{"compound": "Ag6TeO6", "space_group": "R-3", "method": "MACE-MPA-0 (machine-learned potential)", "elastic modulus C44 [GPa]": 19.97, "Poisson's ratio (Voigt–Reuss–Hill average)": 0.376, "speed of sound (longitudinal, polycrystalline) [km s⁻¹]": 3.101, "polycrystalline shear wave velocity [km s⁻¹]": 1.383, "elastic Debye temperature θ_D [K]": 186.9}
{"compound": "HP3-SiS2", "method": "MACE-MPA-0 (machine-learned potential)", "elastic modulus C44 [GPa]": 25.44, "Poisson's ratio (Voigt–Reuss–Hill average)": 0.226, "speed of sound (longitudinal, polycrystalline) [km s⁻¹]": 4.736, "polycrystalline shear wave velocity [km s⁻¹]": 2.818, "elastic Debye temperature θ_D [K]": 325.6}
{"compound": "Mn5Si", "space_group": "P4/mmm", "method": "DFT (r2SCAN)", "remark": "doubtful: it relaxed to a cell whose proportions differ from the given one's by over 8%", "elastic modulus C44 [GPa]": 78.63, "highest spin moment of any atom [μB]": 3.833}
{"compound": "VGaO3", "space_group": "P6_3/mmc", "method": "SevenNet-0 (machine-learned potential)", "remark": "doubtful: the cell is unstable against strain in DFT", "elastic modulus C44 [GPa]": 53.64, "Poisson's ratio (Voigt–Reuss–Hill average)": 0.389, "speed of sound (longitudinal, polycrystalline) [km s⁻¹]": 6.714, "polycrystalline shear wave velocity [km s⁻¹]": 2.866, "elastic Debye temperature θ_D [K]": 435.1}
{"compound": "BaMgO2", "space_group": "P3_121", "method": "hybrid DFT (HSE06)", "elastic modulus C44 [GPa]": 45.80, "Poisson's ratio (Voigt–Reuss–Hill average)": 0.285, "speed of sound (longitudinal, polycrystalline) [km s⁻¹]": 5.500, "polycrystalline shear wave velocity [km s⁻¹]": 3.016, "elastic Debye temperature θ_D [K]": 390.1}
{"compound": "Ti4NbGe3", "space_group": "I4/mcm", "method": "PET-MAD-S 1.6 (machine-learned potential)", "elastic modulus C44 [GPa]": 38.33, "Poisson's ratio (Voigt–Reuss–Hill average)": 0.285, "speed of sound (longitudinal, polycrystalline) [km s⁻¹]": 5.662, "polycrystalline shear wave velocity [km s⁻¹]": 3.105, "elastic Debye temperature θ_D [K]": 407.4}
{"compound": "ZrCo2As2", "space_group": "P4/nmm", "method": "MACE-MPA-0 (machine-learned potential)", "elastic modulus C44 [GPa]": 45.73, "Poisson's ratio (Voigt–Reuss–Hill average)": 0.389, "speed of sound (longitudinal, polycrystalline) [km s⁻¹]": 5.350, "polycrystalline shear wave velocity [km s⁻¹]": 2.280, "elastic Debye temperature θ_D [K]": 313.2}
{"compound": "KHgTlTe", "space_group": "F-43m", "method": "DFT-PBEsol", "elastic modulus C44 [GPa]": 3.77, "Poisson's ratio (Voigt–Reuss–Hill average)": 0.406, "speed of sound (longitudinal, polycrystalline) [km s⁻¹]": 1.976, "polycrystalline shear wave velocity [km s⁻¹]": 0.784, "elastic Debye temperature θ_D [K]": 83.43}
{"compound": "ScNbSi", "space_group": "I4/mmm", "method": "SevenNet-0 (machine-learned potential)", "elastic modulus C44 [GPa]": 45.94, "Poisson's ratio (Voigt–Reuss–Hill average)": 0.393, "speed of sound (longitudinal, polycrystalline) [km s⁻¹]": 5.758, "polycrystalline shear wave velocity [km s⁻¹]": 2.422, "elastic Debye temperature θ_D [K]": 307.7}
{"compound": "CoAg2Cu3", "space_group": "P-3m1", "method": "PET-OMat-S (machine-learned potential)", "elastic modulus C44 [GPa]": 31.63, "Poisson's ratio (Voigt–Reuss–Hill average)": 0.362, "speed of sound (longitudinal, polycrystalline) [km s⁻¹]": 4.338, "polycrystalline shear wave velocity [km s⁻¹]": 2.014, "elastic Debye temperature θ_D [K]": 281.5}
{"compound": "Sc5RuAl4", "space_group": "P4/mmm", "method": "SevenNet-0 (machine-learned potential)", "elastic modulus C44 [GPa]": 35.11, "Poisson's ratio (Voigt–Reuss–Hill average)": 0.382, "speed of sound (longitudinal, polycrystalline) [km s⁻¹]": 5.454, "polycrystalline shear wave velocity [km s⁻¹]": 2.385, "elastic Debye temperature θ_D [K]": 301.2}
{"compound": "Ag6Al", "space_group": "R-3", "method": "EAM (force field)", "elastic modulus C44 [GPa]": 25.91, "Poisson's ratio (Voigt–Reuss–Hill average)": 0.363, "speed of sound (longitudinal, polycrystalline) [km s⁻¹]": 3.839, "polycrystalline shear wave velocity [km s⁻¹]": 1.782, "elastic Debye temperature θ_D [K]": 232.6}
{"compound": "ferroelectric LiNbO3", "space_group": "R3c", "method": "SevenNet-0+D3(BJ) (machine-learned potential)", "elastic modulus C44 [GPa]": 45.99, "Poisson's ratio (Voigt–Reuss–Hill average)": 0.291, "speed of sound (longitudinal, polycrystalline) [km s⁻¹]": 6.126, "polycrystalline shear wave velocity [km s⁻¹]": 3.325, "elastic Debye temperature θ_D [K]": 500.4, "measured": "C44 60 GPa (single crystal), Poisson's ratio 0.25, longitudinal speed of sound 7.4 km/s, transverse speed of sound 3.777 km/s (trigonal, single crystal, 293 K, Hill average of single-crystal constants, adiabatic, resonance), Debye temperature 503 K (diffraction, niobium-rich crystal, X-ray Debye-Waller factor)"}
{"compound": "Cs2ZnSnTe4", "space_group": "I-42m", "method": "PET-OMat-S (machine-learned potential)", "elastic modulus C44 [GPa]": 5.08, "Poisson's ratio (Voigt–Reuss–Hill average)": 0.262, "speed of sound (longitudinal, polycrystalline) [km s⁻¹]": 2.199, "polycrystalline shear wave velocity [km s⁻¹]": 1.248, "elastic Debye temperature θ_D [K]": 120.3}
{"compound": "Y2AuCuSi2", "space_group": "P-6m2", "method": "PET-MAD-S 1.6 (machine-learned potential)", "elastic modulus C44 [GPa]": 55.20, "Poisson's ratio (Voigt–Reuss–Hill average)": 0.269, "speed of sound (longitudinal, polycrystalline) [km s⁻¹]": 4.845, "polycrystalline shear wave velocity [km s⁻¹]": 2.723, "elastic Debye temperature θ_D [K]": 333.8}
{"compound": "Fe4CoPt2Ni", "space_group": "P4mm", "method": "MACE-MPA-0 (machine-learned potential)", "elastic modulus C44 [GPa]": 111.1, "Poisson's ratio (Voigt–Reuss–Hill average)": 0.325, "speed of sound (longitudinal, polycrystalline) [km s⁻¹]": 5.035, "polycrystalline shear wave velocity [km s⁻¹]": 2.562, "elastic Debye temperature θ_D [K]": 364.3}
{"compound": "KInSbH", "space_group": "R3m", "method": "PET-OMat-S+D3(BJ) (machine-learned potential)", "elastic modulus C44 [GPa]": 7.74, "Poisson's ratio (Voigt–Reuss–Hill average)": 0.278, "speed of sound (longitudinal, polycrystalline) [km s⁻¹]": 3.081, "polycrystalline shear wave velocity [km s⁻¹]": 1.709, "elastic Debye temperature θ_D [K]": 185.7}
{"compound": "TaAu2Cu", "space_group": "P4/mmm", "method": "PET-OMat-S (machine-learned potential)", "elastic modulus C44 [GPa]": 78.75, "Poisson's ratio (Voigt–Reuss–Hill average)": 0.364, "speed of sound (longitudinal, polycrystalline) [km s⁻¹]": 3.638, "polycrystalline shear wave velocity [km s⁻¹]": 1.683, "elastic Debye temperature θ_D [K]": 222.8}
{"compound": "Hf4AlC3", "space_group": "P63/mmc", "method": "PET-OMat-S (machine-learned potential)", "elastic modulus C44 [GPa]": 116.2, "Poisson's ratio (Voigt–Reuss–Hill average)": 0.207}
{"compound": "TaNiSi", "space_group": "R-3m", "method": "MACE-MPA-0 (machine-learned potential)", "elastic modulus C44 [GPa]": 36.25, "Poisson's ratio (Voigt–Reuss–Hill average)": 0.426, "speed of sound (longitudinal, polycrystalline) [km s⁻¹]": 4.633, "polycrystalline shear wave velocity [km s⁻¹]": 1.660, "elastic Debye temperature θ_D [K]": 226.0}
{"compound": "TiTa4Mo5", "space_group": "P4/mmm", "method": "PET-OMAD-S (machine-learned potential)", "elastic modulus C44 [GPa]": 28.61, "Poisson's ratio (Voigt–Reuss–Hill average)": 0.403, "speed of sound (longitudinal, polycrystalline) [km s⁻¹]": 4.472, "polycrystalline shear wave velocity [km s⁻¹]": 1.804, "elastic Debye temperature θ_D [K]": 240.8}
{"compound": "Cd3Zn2Se2Te3", "space_group": "R3m", "method": "MACE-MPA-0 (machine-learned potential)", "elastic modulus C44 [GPa]": 13.16, "Poisson's ratio (Voigt–Reuss–Hill average)": 0.331, "speed of sound (longitudinal, polycrystalline) [km s⁻¹]": 3.385, "polycrystalline shear wave velocity [km s⁻¹]": 1.702, "elastic Debye temperature θ_D [K]": 180.4}
{"compound": "ZrTiSi", "space_group": "I4/mmm", "method": "PET-OMAD-S (machine-learned potential)", "elastic modulus C44 [GPa]": 73.16, "Poisson's ratio (Voigt–Reuss–Hill average)": 0.279}
{"compound": "Cu3SbTe4", "space_group": "I-42m", "method": "PET-OMAD-S (machine-learned potential)", "elastic modulus C44 [GPa]": 23.84, "highest Γ-point phonon frequency of the simulation cell [cm⁻¹]": 187.0, "Poisson's ratio (Voigt–Reuss–Hill average)": 0.359, "speed of sound (longitudinal, polycrystalline) [km s⁻¹]": 3.528, "polycrystalline shear wave velocity [km s⁻¹]": 1.656, "elastic Debye temperature θ_D [K]": 184.1}
{"compound": "Ca2Ni3CuSi2", "space_group": "P3m1", "method": "PET-OMat-S (machine-learned potential)", "elastic modulus C44 [GPa]": 20.48, "Poisson's ratio (Voigt–Reuss–Hill average)": 0.284, "speed of sound (longitudinal, polycrystalline) [km s⁻¹]": 5.300, "polycrystalline shear wave velocity [km s⁻¹]": 2.913, "elastic Debye temperature θ_D [K]": 374.8}
{"compound": "Sc3PdGa5", "space_group": "P-62m", "method": "PET-MAD-S 1.6 (machine-learned potential)", "elastic modulus C44 [GPa]": 72.24, "Poisson's ratio (Voigt–Reuss–Hill average)": 0.238}
{"compound": "Nb8Co", "space_group": "I4/mmm", "method": "PET-OMat-S (machine-learned potential)", "elastic modulus C44 [GPa]": 22.68, "Poisson's ratio (Voigt–Reuss–Hill average)": 0.412, "speed of sound (longitudinal, polycrystalline) [km s⁻¹]": 5.118, "polycrystalline shear wave velocity [km s⁻¹]": 1.976, "elastic Debye temperature θ_D [K]": 257.1}
{"compound": "Hf3Zn2In", "space_group": "P4/mmm", "method": "MACE-MPA-0 (machine-learned potential)", "elastic modulus C44 [GPa]": 77.98, "Poisson's ratio (Voigt–Reuss–Hill average)": 0.308, "speed of sound (longitudinal, polycrystalline) [km s⁻¹]": 3.825, "polycrystalline shear wave velocity [km s⁻¹]": 2.017, "elastic Debye temperature θ_D [K]": 250.5}
{"compound": "TlNO2", "space_group": "P3_121", "method": "MACE-MPA-0 (machine-learned potential)", "elastic modulus C44 [GPa]": 3.58, "Poisson's ratio (Voigt–Reuss–Hill average)": 0.422, "speed of sound (longitudinal, polycrystalline) [km s⁻¹]": 2.144, "polycrystalline shear wave velocity [km s⁻¹]": 0.788, "elastic Debye temperature θ_D [K]": 101.7}
{"compound": "Mn4FePtNi4", "space_group": "P4/m", "method": "PET-OMat-S (machine-learned potential)", "elastic modulus C44 [GPa]": 94.47, "Poisson's ratio (Voigt–Reuss–Hill average)": 0.395, "speed of sound (longitudinal, polycrystalline) [km s⁻¹]": 4.783, "polycrystalline shear wave velocity [km s⁻¹]": 1.989, "elastic Debye temperature θ_D [K]": 286.8}
{"compound": "LaBiPbSnO6", "space_group": "R3", "method": "DFT (r2SCAN)", "elastic modulus C44 [GPa]": 28.99, "Poisson's ratio (Voigt–Reuss–Hill average)": 0.350, "speed of sound (longitudinal, polycrystalline) [km s⁻¹]": 3.867, "polycrystalline shear wave velocity [km s⁻¹]": 1.857, "elastic Debye temperature θ_D [K]": 248.7}
{"compound": "TlCdSbCl6", "space_group": "P312", "method": "PET-OMat-S (machine-learned potential)", "elastic modulus C44 [GPa]": 4.79, "Poisson's ratio (Voigt–Reuss–Hill average)": 0.358, "speed of sound (longitudinal, polycrystalline) [km s⁻¹]": 2.417, "polycrystalline shear wave velocity [km s⁻¹]": 1.138, "elastic Debye temperature θ_D [K]": 118.6}